When N in an interstitial position (N$_\text{i}$) in orthorhombic PbZrO$_3$ [#55] is calculated with HSE06 hybrid DFT (remark: the guest may have taken a host atom's site), the r$_{min}$(N–Zr), charge state q = -3 is 2.09 Å.